Simulation summary

compound, symmetry, system, functional, result
ε-Bi2O3, Pccn, "(110) surface, slab: large", the study of adsorption in HSE06 (starting from r²SCAN's structures), adsorption energy of OH by HSE06 2.09 eV
beta-CrAsO4(1 1 0) slab, -, slab: large, the study of adsorption in HSE06 (starting from r²SCAN's structures), adsorption energy of OH by HSE06 1.45 eV
Hf2Mo2SiO12, Pbcn, "(100) surface, slab: large", the study of adsorption in HSE06 (starting from r²SCAN's structures), adsorption energy of OH by HSE06 2.00 eV
Ba2NdTaO6, C2/m, (111) surface, the study of adsorption in HSE06 (starting from r²SCAN's structures), adsorption energy of OH by HSE06 0.71 eV
K2TiSi3O9(10-10) slab, "P63/m, #176", slab: large, the study of adsorption in HSE06 (starting from r²SCAN's structures), adsorption energy of OH by HSE06 1.58 eV
LiBiO3(0001) slab, "R-3, #148", slab: large, the study of adsorption in HSE06 (starting from r²SCAN's structures), adsorption energy of OH by HSE06 2.58 eV
GaAlO3(1 0 -1) slab, "P21/c, #14", slab: large, the study of adsorption in HSE06 (starting from r²SCAN's structures), adsorption energy of OH by HSE06 1.39 eV
LiMnFeO4, P4122, "(001) surface, slab: large", the study of adsorption in HSE06 (starting from r²SCAN's structures), adsorption energy of OH by HSE06 0.82 eV
LaY2In3O9(11-20) slab, "P63, #173", -, the study of adsorption in HSE06 (starting from r²SCAN's structures), adsorption energy of OH by HSE06 1.50 eV
thortveitite (Sc2Si2O7), "C2/m, #12", "(1 1 0) face, slab: large", the study of adsorption in HSE06 (starting from r²SCAN's structures), adsorption energy of OH by HSE06 2.08 eV
HfSiO4, I41/amd, "(100) surface, slab: large", the study of adsorption in HSE06 (starting from r²SCAN's structures), adsorption energy of OH by HSE06 2.21 eV
Cu8PdO9(1 1 0) slab, "C2/c, #15", slab: large, the study of adsorption in HSE06 (starting from r²SCAN's structures), adsorption energy of OH by HSE06 0.65 eV
Cu3AuH(1 1 1) slab, "Pm-3m, #221", -, the study of adsorption in HSE06 (starting from r²SCAN's structures), adsorption energy of OH by HSE06 0.20 eV
MnGaO3(1 0 0) slab, "P-1, #2", slab: large, the study of adsorption in HSE06 (starting from r²SCAN's structures), adsorption energy of OH by HSE06 1.52 eV
pyrophanite (MnTiO3), -, "(0001) face, slab: large", the study of adsorption in HSE06 (starting from r²SCAN's structures), adsorption energy of OH by HSE06 0.70 eV
InGa7O12(1 1 0) slab, "P-1, #2", -, the study of adsorption in HSE06 (starting from r²SCAN's structures), adsorption energy of OH by HSE06 2.45 eV
K2HfSi3O9, P63/m, "(10-10) surface, slab: large", the study of adsorption in HSE06 (starting from r²SCAN's structures), adsorption energy of OH by HSE06 1.23 eV
Sr3LaMnCrO8(1 1 0) slab, "Amm2, #38", -, the study of adsorption in HSE06 (starting from r²SCAN's structures), adsorption energy of OH by HSE06 0.29 eV
orthorhombic Lu2Mo3O12(1 0 0) slab, -, -, the study of adsorption in HSE06 (starting from r²SCAN's structures), adsorption energy of OH by HSE06 2.22 eV
Bi3Ta4SbO16, P2/c, "(100) surface, slab: large", the study of adsorption in HSE06 (starting from r²SCAN's structures), adsorption energy of OH by HSE06 1.82 eV
YInO3(11-20) slab, "P63cm, #185", slab: large, the study of adsorption in HSE06 (starting from r²SCAN's structures), adsorption energy of OH by HSE06 1.46 eV
wadeite-type Rb2TiSi3O9(10-10) slab, -, slab: large, the study of adsorption in HSE06 (starting from r²SCAN's structures), adsorption energy of OH by HSE06 1.45 eV
NaInGe2O6, C2/c, "(110) surface, slab: large", the study of adsorption in HSE06 (starting from r²SCAN's structures), adsorption energy of OH by HSE06 2.08 eV
La2Gd4O9(2 0 -1) slab, "C2/m, #12", slab: large, the study of adsorption in HSE06 (starting from r²SCAN's structures), adsorption energy of OH by HSE06 1.75 eV
Sc3InO6(0 1 1) slab, "Pcca, #54", -, the study of adsorption in HSE06 (starting from r²SCAN's structures), adsorption energy of OH by HSE06 1.14 eV
La4Al2O9, P21/c, "(11-1) surface, slab: large", the study of adsorption in HSE06 (starting from r²SCAN's structures), adsorption energy of OH by HSE06 -0.15 eV
SrCu2O4, P4/mnc, (100) surface, the study of adsorption in HSE06 (starting from r²SCAN's structures), adsorption energy of OH by HSE06 2.36 eV
Ni2SiP(1 0 0) slab, "Pnma, #62", -, the study of adsorption in HSE06 (starting from r²SCAN's structures), adsorption energy of OH by HSE06 -0.29 eV; adsorption energy of Cl by HSE06 -0.37 eV; adsorption energy of Cl less that of OH by HSE06 -0.08 eV
ZnTa2O6(1 0 0) slab, "P42/mnm, #136", slab: large, the study of adsorption in HSE06 (starting from r²SCAN's structures), adsorption energy of OH by HSE06 1.91 eV